Calculations on CH$_2$N* dissociation to CH$_2$* + N* on the CoSi(100) surface exposing both Co and Si with harmonic transition-state theory on r²SCAN+rVV10//rev-vdW-DF2 (remark: the same calculation in rev-vdW-DF2 missed its lab check on barriers; the energy of spin polarization is rev-vdW-DF2's; the slab's lower magnetic state isn't used) yield a log10(k$_{rev}$/s⁻¹) at 300 °C, per site at unit coverages of 3.6. With r²SCAN+rVV10, we obtain for free-standing wz-ZnO(10$\bar{1}$0) (bulk space group P6_3mc, thickness of 6 cation layers) (2×1 supercell, 3 H$_2$O adsorbed on each surface per 34 Å² cell) (remark: not checked against measurements) an effective coordination number in cation layer 1 from the surface, averaged over both faces of 4.0, an effective coordination number in cation layer 2 from the surface, averaged over both faces of 4.0 and an effective coordination number in cation layer 3 from the surface, averaged over both faces of 4.0. Calculations on a silicon atom occupying a carbon lattice site in tetraboron carbide in Cm (lattice site of multiplicity 2 and Wyckoff letter a, bonded to 6 B, bond lengths averaging 1.74 Å) with DD-RSH-CAM yield a shortest Si–B separation, defect charge 0 of 1.82 angstrom, a Δr(Si) from the lattice site, q = 0 of 0.19 angstrom, a shortest Si–B separation, defect charge -2 of 1.87 angstrom and a Δr(Si) from the lattice site, q = -2 of 0.35 angstrom. With HISS, we obtain for a carbon–hydrogen defect pair (C$_{\mathrm{O}}$–H$_{\mathrm{i}}$) in baddeleyite-type hafnium dioxide (O site type: 4 × Hf at mean 2.20 Å, spin polarization 1 μB at q = -2 and 0 μB at q = -3) (remark: one charge is never the lowest (negative U); the pair isn't bound at some charges; the host also self-traps holes; such values missed their lab check) a photoluminescence linewidth at 0 K for recombination of a valence-band hole with the defect in charge state -3 of 0.51 eV.